Formula & Space group & System & Method & Remark & ⁹¹Zr Fermi contact term A$_{iso}$ [MHz] \\
\hline
monoclinic ZrO2 & P21/c & C on O's site next to Cl on O's site, charge 0, spin 1/2, on the O site with 4 Zr at a mean 2.21 Å and the O site with 3 Zr at a mean 2.09 Å, about C1 symmetry, nucleus: Zr with 6 O at 2.09 to 2.23 Å, 1 C at 2.27 Å and 1 Cl at 3.24 Å, 2.27 Å from the atom with the most spin & PBEsol on HSE06 geometries & this charge is never the stable one; the isotropic part is numerically unsure by about 3 MHz; the isotropic part lacks core polarization & 5.46 \\